Calculated properties

At the rev-vdW-DF2 level, Si2Cl6 adsorbed on Si-terminated C54-TiSi2(111) precovered with 3.7 CH3CH(CH3)O per nm² (1.36 nm² cell) (remark: the surface itself rearranges) shows a r_max(Cl–Si), adsorbate-internal bonds of 2.05 Å and an internal Si-Si bond length of the adsorbate of 2.34 Å.